DFT results

## maricite-type sodium iron(II) phosphate
r²SCAN+U results
mean onsite force constant of the sodium atoms: 76 N/m
mean onsite force constant of the iron atoms: 145 N/m
mean onsite force constant of the phosphorus atoms: 996 N/m
mean onsite force constant of the oxygen atoms: 326 N/m

## Sr4OCl6 (strontium oxide chloride) [P6_3mc]
r²SCAN+rVV10 results
upper-bound estimate of the polarization reversal barrier Eb: 119 meV/atom
polar double-well depth (upper bound): 119 meV/atom
intrinsic coercive field Ec (upper bound): 252 MV/cm
E_nonpolar − E_polar: 119 meV/atom

## In2O3 (diindium trioxide) [Pnma], mobile electrons
HSE06 + SOC results
Seebeck coefficient (1e+18 cm⁻³ doping, 900 K): -410 μV/K
Seebeck coefficient (1e+19 cm⁻³ doping, 900 K): -220 μV/K
Seebeck coefficient (1e+20 cm⁻³ doping, 900 K): -76 μV/K

## TaSr2O3N [Cmcm], free holes
HSE06 + SOC results
Seebeck coefficient (1e+18 cm⁻³ doping, 900 K): 629 μV/K
Seebeck coefficient (1e+19 cm⁻³ doping, 900 K): 430 μV/K
Seebeck coefficient (1e+20 cm⁻³ doping, 900 K): 233 μV/K
Seebeck coefficient (1e+21 cm⁻³ doping, 900 K): 63 μV/K